Simulation summary

Compound & Method & Remark & Migration barrier of the pair of substitutional Zr and a vacancy on Ru sites (along [1-100]) [eV] & Migration barrier of the pair of substitutional Zr and a vacancy on Ru sites (along [11-2-6]) [eV] \\
\hline
Zr diffusion along the (11-21)[1-100] symmetric tilt grain boundary in hcp Ru & RPBE & the same calculation in r2SCAN missed its lab check & 1.81 & 1.83 \\